First-principles data

amorphous SiO₂ film surface with an areal OH density of 4.1/nm², tetrakis(ethylmethylamido)hafnium adsorbed on a full inhibitor layer of trimethoxy(propyl)silane (bound by Si(nPr)(OMe)3 + H* → SiC5H13O2* + CH4O; 2.8 per nm²), less one molecule per cell,, slab cell with a surface area of 1.45 nm² | ωB97M-V//r2SCAN+rVV10 (remark: not checked against measurements; crowded by its periodic images; one patch of a glass that a learned potential made; the slab has a lower form) | molecular adsorption energy (negative if bound): -1.35 eV
bare W(110) surface, H2 adsorbed on a full inhibitor layer of butylphosphonic acid (bound by BuPO3H2 → PC4H10O3* + ½ H2; 5.4 per nm²), slab cell with a surface area of 1.48 nm² | rev-vdW-DF2//r2SCAN+rVV10 (remark: r2SCAN+rVV10 missed its lab check on layers' densities and losses) | molecular adsorption energy (negative if bound): 0.03 eV